Relaxed structures from a DFT study of the gas-phase reaction RuCp2 + Si(NH2)(OSiH3)3 → Ru(NH2)Cp + Si(OSiH3)3(cyclo[CHCHCHCHCH]); second reactant: a molecular model of an amino group on oxide, surface modeled: silicon oxynitride

They can include metastable forms and fragments. Learned potentials proposed many of the starting structures.

The reactants' complex (10 C, 21 H, 1 N, 3 O, 1 Ru and 4 Si atoms, singlet), relaxed in ωB97X-D3(BJ):
40
pbc="F F F"
Ru -1.767 1.379 0.606
C -3.728 1.098 -0.269
H -4.647 0.976 0.303
C -3.178 2.339 -0.723
H -3.603 3.328 -0.552
C -1.975 2.053 -1.445
H -1.325 2.784 -1.924
C -1.781 0.636 -1.439
H -0.962 0.099 -1.914
C -2.865 0.046 -0.712
H -3.025 -1.02 -0.55
C -1.39 2.687 2.287
H -1.852 3.664 2.415
C -0.155 2.421 1.613
H 0.494 3.16 1.144
C 0.091 1.013 1.68
H 0.971 0.503 1.296
C -0.994 0.407 2.392
H -1.086 -0.651 2.636
C -1.909 1.442 2.767
H -2.833 1.307 3.328
N -0.15 -2.092 -0.013
H -0.672 -2.87 -0.383
H -0.745 -1.342 0.314
Si 1.389 -1.748 -0.633
O 2.432 -1.399 0.576
Si 2.632 -2.089 2.058
H 2.534 -3.567 1.961
H 3.978 -1.709 2.553
H 1.602 -1.588 3.002
O 1.881 -3.067 -1.45
Si 2.857 -3.269 -2.758
H 2.099 -3.005 -4.008
H 4.015 -2.341 -2.685
H 3.339 -4.671 -2.758
O 1.443 -0.466 -1.637
Si 2.079 1.043 -1.734
H 3.359 0.991 -2.486
H 2.33 1.613 -0.389
H 1.119 1.904 -2.468

An intermediate (10 C, 21 H, 1 N, 3 O, 1 Ru and 4 Si atoms, singlet), relaxed in ωB97X-D3(BJ):
40
pbc="F F F"
Ru 0.352 0.871 1.863
C -1.546 0.38 0.838
H -2.14 -0.507 1.065
C -1.646 1.585 1.571
H -2.264 1.77 2.45
C -0.712 2.512 0.985
H -0.499 3.519 1.343
C -0.077 1.836 -0.083
H 0.691 2.297 -0.707
C -0.941 0.664 -0.531
H -1.715 0.994 -1.248
C 0.546 1.906 3.799
H -0.076 2.747 4.105
C 1.802 1.999 3.116
H 2.291 2.916 2.79
C 2.274 0.681 2.904
H 3.201 0.41 2.401
C 1.32 -0.238 3.487
H 1.401 -1.324 3.504
C 0.269 0.524 4.053
H -0.608 0.126 4.562
N 1.033 -0.614 0.533
H 2.006 -0.439 0.31
H 0.993 -1.517 0.992
Si 0.088 -0.795 -1.154
O -0.327 -2.343 -0.663
Si -1.092 -3.478 -1.572
H -0.335 -3.852 -2.792
H -1.194 -4.688 -0.707
H -2.478 -3.087 -1.943
O -0.734 -1.005 -2.69
Si -1.984 -0.427 -3.538
H -3.257 -0.48 -2.761
H -1.774 0.998 -3.929
H -2.158 -1.232 -4.776
O 1.546 -0.489 -1.919
Si 1.827 -0.554 -3.537
H 1.056 0.464 -4.3
H 1.59 -1.9 -4.115
H 3.272 -0.231 -3.71
